Simulation summary

Task: estimate the DFT (r2SCAN) result for TaPt5 (space group Cmmm).
Answer: lowest optical phonon at the zone centre (negative if imaginary) 91.32 cm⁻¹